Calculated properties

- ReOF4 [C2/c]: r2SCAN+rVV10 energy of formation -2.28 eV/atom